transition-state theory with Eckart tunneling on PBE0-D3(BJ)//ωB97X-D3(BJ) predicts that the gas-phase ligand exchange NiCp(NO) + Al(CH3)3 → Ni(CH3)(NO) + Al(CH3)2Cp (remark: not checked against measurements; in ωB97M-V at 300 °C it's limited by the products' separation, so only an upper bound; spin-contaminated; overstated, as the saddle lies below the reactants) has a log₁₀ of the second-order rate constant (cm³ molecule⁻¹ s⁻¹) in the infinite-pressure limit at 100 °C of -27.1, a log₁₀ of the second-order rate constant (cm³ molecule⁻¹ s⁻¹) in the infinite-pressure limit at 200 °C of -23.0, a log₁₀ of the second-order rate constant (cm³ molecule⁻¹ s⁻¹) in the infinite-pressure limit at 300 °C of -20.3 and a log₁₀ of the second-order rate constant (cm³ molecule⁻¹ s⁻¹) in the infinite-pressure limit at 400 °C of -18.4.

transition-state theory with Eckart tunneling on PBE0-D3(BJ)//ωB97X-D3(BJ) predicts that the gas-phase abstraction Ni(tmeda)Cl2 + F → Ni(CH3N(CH3)CH2CHN(CH3)CH3)Cl2 + HF (tmeda: tetramethylethylenediamine) (remark: not checked against measurements; in ωB97M-V at 300 °C it's limited by collisions, so only an upper bound; spin-contaminated; part of the path wasn't followed, so the barrier may be higher; overstated, as the saddle lies below the reactants) has a log₁₀ of the second-order rate constant (cm³ molecule⁻¹ s⁻¹) in the infinite-pressure limit at 100 °C of -9.3, a log₁₀ of the second-order rate constant (cm³ molecule⁻¹ s⁻¹) in the infinite-pressure limit at 200 °C of -9.2, a log₁₀ of the second-order rate constant (cm³ molecule⁻¹ s⁻¹) in the infinite-pressure limit at 300 °C of -9.2 and a log₁₀ of the second-order rate constant (cm³ molecule⁻¹ s⁻¹) in the infinite-pressure limit at 400 °C of -9.2.

transition-state theory with Eckart tunneling on PW6B95-D3(BJ)//ωB97X-D3(BJ) gives the exchange reaction WBr5(g) + TiCl4(g) → WBr4Cl(g) + TiBrCl3(g) (remark: not checked against measurements; overstated, as the saddle lies below the reactants; strong spin-orbit coupling is left out) a log₁₀ of the second-order rate constant (cm³ molecule⁻¹ s⁻¹) in the infinite-pressure limit at 100 °C of -13.1, a log₁₀ of the second-order rate constant (cm³ molecule⁻¹ s⁻¹) in the infinite-pressure limit at 200 °C of -13.7, a log₁₀ of the second-order rate constant (cm³ molecule⁻¹ s⁻¹) in the infinite-pressure limit at 300 °C of -14.1 and a log₁₀ of the second-order rate constant (cm³ molecule⁻¹ s⁻¹) in the infinite-pressure limit at 400 °C of -14.4.

transition-state theory with Eckart tunneling on r2SCAN-D4//ωB97X-D3(BJ) predicts that the gas-phase protolysis YCp3 + N2H4 → Y(NH2NH)Cp2 + CpH (remark: the same calculation in ωB97M-V missed its lab check on rates) has a log₁₀ of the second-order rate constant (cm³ molecule⁻¹ s⁻¹) in the infinite-pressure limit at 100 °C of -18.1, a log₁₀ of the second-order rate constant (cm³ molecule⁻¹ s⁻¹) in the infinite-pressure limit at 200 °C of -17.2, a log₁₀ of the second-order rate constant (cm³ molecule⁻¹ s⁻¹) in the infinite-pressure limit at 300 °C of -16.6 and a log₁₀ of the second-order rate constant (cm³ molecule⁻¹ s⁻¹) in the infinite-pressure limit at 400 °C of -16.1.

transition-state theory with Eckart tunneling on ωB97M-V//ωB97X-D3(BJ) gives the homogeneous gas-phase protolytic reaction between GeH(OH)3 and H2O producing Ge(OH)4 and H2 (remark: this method missed its lab check on rates) a log₁₀ of the second-order rate constant (cm³ molecule⁻¹ s⁻¹) in the infinite-pressure limit at 100 °C of -35.2, a log₁₀ of the second-order rate constant (cm³ molecule⁻¹ s⁻¹) in the infinite-pressure limit at 200 °C of -30.9, a log₁₀ of the second-order rate constant (cm³ molecule⁻¹ s⁻¹) in the infinite-pressure limit at 300 °C of -28.0 and a log₁₀ of the second-order rate constant (cm³ molecule⁻¹ s⁻¹) in the infinite-pressure limit at 400 °C of -26.0.

transition-state theory with Eckart tunneling on r2SCAN-D4//ωB97X-D3(BJ) gives the exchange reaction SiHCl2CH3(g) + Al(CH3)3(g) → SiHCl(CH3)2(g) + Al(CH3)2Cl(g) (remark: not checked against measurements) a log₁₀ of the second-order rate constant (cm³ molecule⁻¹ s⁻¹) in the infinite-pressure limit at 100 °C of -25.0, a log₁₀ of the second-order rate constant (cm³ molecule⁻¹ s⁻¹) in the infinite-pressure limit at 200 °C of -23.0, a log₁₀ of the second-order rate constant (cm³ molecule⁻¹ s⁻¹) in the infinite-pressure limit at 300 °C of -21.7 and a log₁₀ of the second-order rate constant (cm³ molecule⁻¹ s⁻¹) in the infinite-pressure limit at 400 °C of -20.7.

transition-state theory with Eckart tunneling on PW6B95-D3(BJ)//ωB97X-D3(BJ) predicts that the gas-phase ligand exchange Cu(acac)2 + Al(C2H5)3 → Cu(C2H5)(acac) + Al(C2H5)2(acac) (acac: acetylacetonate) (remark: not checked against measurements; a far lower saddle may exist; overstated, as the saddle lies below the reactants) has a log₁₀ of the second-order rate constant (cm³ molecule⁻¹ s⁻¹) in the infinite-pressure limit at 100 °C of -14.2, a log₁₀ of the second-order rate constant (cm³ molecule⁻¹ s⁻¹) in the infinite-pressure limit at 200 °C of -14.7, a log₁₀ of the second-order rate constant (cm³ molecule⁻¹ s⁻¹) in the infinite-pressure limit at 300 °C of -15.0 and a log₁₀ of the second-order rate constant (cm³ molecule⁻¹ s⁻¹) in the infinite-pressure limit at 400 °C of -15.2.

transition-state theory with Eckart tunneling on PBE0-D3(BJ)//ωB97X-D3(BJ) predicts that the gas-phase silylation VOCl3 + SiHCl3 → VO(SiCl3)Cl2 + HCl (remark: not checked against measurements) has a log₁₀ of the second-order rate constant (cm³ molecule⁻¹ s⁻¹) in the infinite-pressure limit at 100 °C of -36.3, a log₁₀ of the second-order rate constant (cm³ molecule⁻¹ s⁻¹) in the infinite-pressure limit at 200 °C of -31.7, a log₁₀ of the second-order rate constant (cm³ molecule⁻¹ s⁻¹) in the infinite-pressure limit at 300 °C of -28.7 and a log₁₀ of the second-order rate constant (cm³ molecule⁻¹ s⁻¹) in the infinite-pressure limit at 400 °C of -26.5.

transition-state theory with Eckart tunneling on PW6B95-D3(BJ)//ωB97X-D3(BJ) gives the gas-phase insertion SiH2I2 + SiHCl → SiH2ISiHClI (remark: the same calculation in ωB97M-V missed its lab check on rates; overstated, as the saddle lies below the reactants; may be far slower at low pressure) a log₁₀ of the second-order rate constant (cm³ molecule⁻¹ s⁻¹) in the infinite-pressure limit at 100 °C of -10.9, a log₁₀ of the second-order rate constant (cm³ molecule⁻¹ s⁻¹) in the infinite-pressure limit at 200 °C of -11.7, a log₁₀ of the second-order rate constant (cm³ molecule⁻¹ s⁻¹) in the infinite-pressure limit at 300 °C of -12.1 and a log₁₀ of the second-order rate constant (cm³ molecule⁻¹ s⁻¹) in the infinite-pressure limit at 400 °C of -12.4.

transition-state theory with Eckart tunneling on PW6B95-D3(BJ)//ωB97X-D3(BJ) gives the homogeneous gas-phase protolytic reaction between MoI4 and N2H4 producing Mo(NH2NH)I3 and HI (remark: the same calculation in ωB97M-V missed its lab check on rates) a log₁₀ of the second-order rate constant (cm³ molecule⁻¹ s⁻¹) in the infinite-pressure limit at 100 °C of -14.1, a log₁₀ of the second-order rate constant (cm³ molecule⁻¹ s⁻¹) in the infinite-pressure limit at 200 °C of -14.1, a log₁₀ of the second-order rate constant (cm³ molecule⁻¹ s⁻¹) in the infinite-pressure limit at 300 °C of -14.0 and a log₁₀ of the second-order rate constant (cm³ molecule⁻¹ s⁻¹) in the infinite-pressure limit at 400 °C of -13.9.

transition-state theory with Eckart tunneling on r2SCAN-D4//ωB97X-D3(BJ) predicts that the gas-phase silylation reaction CoCl2 + Si2H6 → Co(SiH3)Cl + SiH3Cl (remark: not checked against measurements) has a log₁₀ of the second-order rate constant (cm³ molecule⁻¹ s⁻¹) in the infinite-pressure limit at 100 °C of -19.9, a log₁₀ of the second-order rate constant (cm³ molecule⁻¹ s⁻¹) in the infinite-pressure limit at 200 °C of -18.5, a log₁₀ of the second-order rate constant (cm³ molecule⁻¹ s⁻¹) in the infinite-pressure limit at 300 °C of -17.6 and a log₁₀ of the second-order rate constant (cm³ molecule⁻¹ s⁻¹) in the infinite-pressure limit at 400 °C of -16.9.

transition-state theory with Eckart tunneling on ωB97M-V//ωB97X-D3(BJ) gives the gas-phase protolysis SnCl4 + PH3 → Sn(PH2)Cl3 + HCl (remark: this method missed its lab check on rates) a log₁₀ of the second-order rate constant (cm³ molecule⁻¹ s⁻¹) in the infinite-pressure limit at 100 °C of -29.7, a log₁₀ of the second-order rate constant (cm³ molecule⁻¹ s⁻¹) in the infinite-pressure limit at 200 °C of -26.1, a log₁₀ of the second-order rate constant (cm³ molecule⁻¹ s⁻¹) in the infinite-pressure limit at 300 °C of -23.7 and a log₁₀ of the second-order rate constant (cm³ molecule⁻¹ s⁻¹) in the infinite-pressure limit at 400 °C of -22.0.

transition-state theory with Eckart tunneling on PW6B95-D3(BJ)//ωB97X-D3(BJ) gives the gas-phase reaction CH3CH2OH + SiCl(OSiH3)3 → HCl + Si(OSiH3)3(OCH2CH3) (second reactant: a molecular model of a chloride; surface modeled: silica) (remark: not checked against measurements) a log₁₀ of the second-order rate constant (cm³ molecule⁻¹ s⁻¹) in the infinite-pressure limit at 100 °C of -23.1, a log₁₀ of the second-order rate constant (cm³ molecule⁻¹ s⁻¹) in the infinite-pressure limit at 200 °C of -21.7, a log₁₀ of the second-order rate constant (cm³ molecule⁻¹ s⁻¹) in the infinite-pressure limit at 300 °C of -20.7 and a log₁₀ of the second-order rate constant (cm³ molecule⁻¹ s⁻¹) in the infinite-pressure limit at 400 °C of -20.0.

transition-state theory with Eckart tunneling on r2SCAN-D4//ωB97X-D3(BJ) gives the gas-phase abstraction Rh(EtCp)(chd) + CH3 → Rh(cyclo[C(CHCH3)CHCHCHCH])(chd) + CH4 (chd: 1,3-cyclohexadiene) (remark: not checked against measurements) a log₁₀ of the second-order rate constant (cm³ molecule⁻¹ s⁻¹) in the infinite-pressure limit at 100 °C of -15.3, a log₁₀ of the second-order rate constant (cm³ molecule⁻¹ s⁻¹) in the infinite-pressure limit at 200 °C of -14.9, a log₁₀ of the second-order rate constant (cm³ molecule⁻¹ s⁻¹) in the infinite-pressure limit at 300 °C of -14.6 and a log₁₀ of the second-order rate constant (cm³ molecule⁻¹ s⁻¹) in the infinite-pressure limit at 400 °C of -14.3.

transition-state theory with Eckart tunneling on ωB97M-V//ωB97X-D3(BJ) predicts that the metathesis reaction ReCl5(g) + SiH3N(CH3)2(g) → Re(N(CH3)2)Cl4(g) + SiH3Cl(g) (remark: not checked against measurements; overstated, as the saddle lies below the reactants; strong spin-orbit coupling is left out) has a log₁₀ of the second-order rate constant (cm³ molecule⁻¹ s⁻¹) in the infinite-pressure limit at 100 °C of -15.1, a log₁₀ of the second-order rate constant (cm³ molecule⁻¹ s⁻¹) in the infinite-pressure limit at 200 °C of -15.3, a log₁₀ of the second-order rate constant (cm³ molecule⁻¹ s⁻¹) in the infinite-pressure limit at 300 °C of -15.4 and a log₁₀ of the second-order rate constant (cm³ molecule⁻¹ s⁻¹) in the infinite-pressure limit at 400 °C of -15.5.

transition-state theory with Eckart tunneling on r2SCAN-D4//ωB97X-D3(BJ) predicts that the homogeneous gas-phase protolytic reaction between VCl4 and N2H4 producing V(NH2NH)Cl3 and HCl (remark: the same calculation in ωB97M-V missed its lab check on rates; overstated, as the saddle lies below the reactants) has a log₁₀ of the second-order rate constant (cm³ molecule⁻¹ s⁻¹) in the infinite-pressure limit at 100 °C of -10.1, a log₁₀ of the second-order rate constant (cm³ molecule⁻¹ s⁻¹) in the infinite-pressure limit at 200 °C of -11.0, a log₁₀ of the second-order rate constant (cm³ molecule⁻¹ s⁻¹) in the infinite-pressure limit at 300 °C of -11.5 and a log₁₀ of the second-order rate constant (cm³ molecule⁻¹ s⁻¹) in the infinite-pressure limit at 400 °C of -11.9.

transition-state theory with Eckart tunneling on r2SCAN-D4//ωB97X-D3(BJ) predicts that the homogeneous gas-phase protolytic reaction between SiCl3CH3 and HCl producing SiCl4 and CH4 (remark: the same calculation in ωB97M-V missed its lab check on rates) has a log₁₀ of the second-order rate constant (cm³ molecule⁻¹ s⁻¹) in the infinite-pressure limit at 100 °C of -41.1, a log₁₀ of the second-order rate constant (cm³ molecule⁻¹ s⁻¹) in the infinite-pressure limit at 200 °C of -35.2, a log₁₀ of the second-order rate constant (cm³ molecule⁻¹ s⁻¹) in the infinite-pressure limit at 300 °C of -31.4 and a log₁₀ of the second-order rate constant (cm³ molecule⁻¹ s⁻¹) in the infinite-pressure limit at 400 °C of -28.7.

transition-state theory with Eckart tunneling on PBE0-D3(BJ)//ωB97X-D3(BJ) gives the gas-phase protolysis Ni(CH2CHCH2)Cp + CH3CH2OH → Ni(CH3CH2O)Cp + CH3CHCH2 (remark: the same calculation in ωB97M-V missed its lab check on rates; needs a change of spin, so may be far slower; another path, which needs no crossing of spins, may set the rate) a log10 of the triplet-channel high-pressure limiting rate coefficient in cm³ molecule⁻¹ s⁻¹ at 100 °C of -20.1, a log10 of the triplet-channel high-pressure limiting rate coefficient in cm³ molecule⁻¹ s⁻¹ at 200 °C of -18.9, a log10 of the triplet-channel high-pressure limiting rate coefficient in cm³ molecule⁻¹ s⁻¹ at 300 °C of -18.1 and a log10 of the triplet-channel high-pressure limiting rate coefficient in cm³ molecule⁻¹ s⁻¹ at 400 °C of -17.5.

transition-state theory with Eckart tunneling on r2SCAN-D4//ωB97X-D3(BJ) predicts that the gas-phase ligand exchange NbH3Cp2 + AlCl3 → NbH3CpCl + AlCpCl2 (remark: not checked against measurements; the pair may be trapped as a complex) has a log₁₀ of the second-order rate constant (cm³ molecule⁻¹ s⁻¹) in the infinite-pressure limit at 100 °C of -24.9, a log₁₀ of the second-order rate constant (cm³ molecule⁻¹ s⁻¹) in the infinite-pressure limit at 200 °C of -22.6, a log₁₀ of the second-order rate constant (cm³ molecule⁻¹ s⁻¹) in the infinite-pressure limit at 300 °C of -21.3 and a log₁₀ of the second-order rate constant (cm³ molecule⁻¹ s⁻¹) in the infinite-pressure limit at 400 °C of -20.3.

transition-state theory with Eckart tunneling on r2SCAN-D4//ωB97X-D3(BJ) predicts that the gas-phase abstraction Al(CH3CH(CH3)O)(CH3)2 + CF3 → Al(CH3C(CH3)O)(CH3)2 + CHF3 has a log₁₀ of the second-order rate constant (cm³ molecule⁻¹ s⁻¹) in the infinite-pressure limit at 100 °C of -13.9, a log₁₀ of the second-order rate constant (cm³ molecule⁻¹ s⁻¹) in the infinite-pressure limit at 200 °C of -14.2, a log₁₀ of the second-order rate constant (cm³ molecule⁻¹ s⁻¹) in the infinite-pressure limit at 300 °C of -14.3 and a log₁₀ of the second-order rate constant (cm³ molecule⁻¹ s⁻¹) in the infinite-pressure limit at 400 °C of -14.3.

transition-state theory with Eckart tunneling on PBE0-D3(BJ)//ωB97X-D3(BJ) gives the gas-phase protolysis BBr3 + HN(CH3)2 → BBr2N(CH3)2 + HBr (remark: the same calculation in ωB97M-V missed its lab check on rates; overstated, as the saddle lies below the reactants) a log₁₀ of the second-order rate constant (cm³ molecule⁻¹ s⁻¹) in the infinite-pressure limit at 100 °C of -10.6, a log₁₀ of the second-order rate constant (cm³ molecule⁻¹ s⁻¹) in the infinite-pressure limit at 200 °C of -11.5, a log₁₀ of the second-order rate constant (cm³ molecule⁻¹ s⁻¹) in the infinite-pressure limit at 300 °C of -12.1 and a log₁₀ of the second-order rate constant (cm³ molecule⁻¹ s⁻¹) in the infinite-pressure limit at 400 °C of -12.4.

transition-state theory with Eckart tunneling on ωB97M-V//ωB97X-D3(BJ) predicts that the gas-phase abstraction Rh(MeCp)(chd) + Cl → Rh(cyclo[C(CH2)CHCHCHCH])(chd) + HCl (chd: 1,3-cyclohexadiene) (remark: not checked against measurements; in ωB97M-V at 300 °C it's limited by collisions, so only an upper bound; a lower saddle may exist; overstated, as the saddle lies below the reactants; the pair may be trapped as a complex) has a log₁₀ of the second-order rate constant (cm³ molecule⁻¹ s⁻¹) in the infinite-pressure limit at 100 °C of -9.4, a log₁₀ of the second-order rate constant (cm³ molecule⁻¹ s⁻¹) in the infinite-pressure limit at 200 °C of -9.4, a log₁₀ of the second-order rate constant (cm³ molecule⁻¹ s⁻¹) in the infinite-pressure limit at 300 °C of -9.5 and a log₁₀ of the second-order rate constant (cm³ molecule⁻¹ s⁻¹) in the infinite-pressure limit at 400 °C of -9.8.

transition-state theory with Eckart tunneling on PBE0-D3(BJ)//ωB97X-D3(BJ) (ωB97X-V for some structures) predicts that the gas-phase reaction between RuCl2(CO)3 and SiCl2 yielding the insertion product Ru(SiCl3)Cl(CO)3 (remark: the same calculation in ωB97M-V missed its lab check on rates; in ωB97M-V at 300 °C it's limited by collisions, so only an upper bound; overstated, as the saddle lies below the reactants; may be far slower at low pressure) has a log₁₀ of the second-order rate constant (cm³ molecule⁻¹ s⁻¹) in the infinite-pressure limit at 100 °C of -9.6, a log₁₀ of the second-order rate constant (cm³ molecule⁻¹ s⁻¹) in the infinite-pressure limit at 200 °C of -9.5, a log₁₀ of the second-order rate constant (cm³ molecule⁻¹ s⁻¹) in the infinite-pressure limit at 300 °C of -9.5 and a log₁₀ of the second-order rate constant (cm³ molecule⁻¹ s⁻¹) in the infinite-pressure limit at 400 °C of -9.5.

transition-state theory with Eckart tunneling on CCSD(T)//ωB97X-D3(BJ) predicts that the homogeneous gas-phase protolytic reaction between SiHCl2OCH3 and CH3OH producing SiCl2(OCH3)2 and H2 (remark: the same calculation in ωB97M-V missed its lab check on rates) has a log₁₀ of the second-order rate constant (cm³ molecule⁻¹ s⁻¹) in the infinite-pressure limit at 100 °C of -31.7, a log₁₀ of the second-order rate constant (cm³ molecule⁻¹ s⁻¹) in the infinite-pressure limit at 200 °C of -28.2, a log₁₀ of the second-order rate constant (cm³ molecule⁻¹ s⁻¹) in the infinite-pressure limit at 300 °C of -25.9 and a log₁₀ of the second-order rate constant (cm³ molecule⁻¹ s⁻¹) in the infinite-pressure limit at 400 °C of -24.2.